optB88-vdW run on Li4In3GaSe8 in R3m (remark: doubtful: it includes the strain energy of another functional's geometry) finished: ΔH_mix relative to LiInSe₂ (R3m) and LiGaSe₂ (R3m) = 0.881 meV/atom